DFT results

formula & symmetry & functional & second-order elastic constant C$_{11}$ [GPa] & second-order elastic constant C$_{12}$ [GPa] & second-order elastic constant C$_{13}$ [GPa] & second-order elastic constant C$_{22}$ [GPa] & second-order elastic constant C$_{23}$ [GPa] & second-order elastic constant C$_{33}$ [GPa] \\
\hline
ordered Hg$_{0.5}$Zn$_{0.5}$Te & Pmc2$_{1}$, #26 & r²SCAN+rVV10 & 70.6 & 37.4 & 28.5 & 72.5 & 29.9 & 89.6 \\